Calculated properties

## Hf₂TiAgN [P4/mmm, no. 123]
r²SCAN results
DOS at the Fermi level (SOC included): 0.38 per eV per atom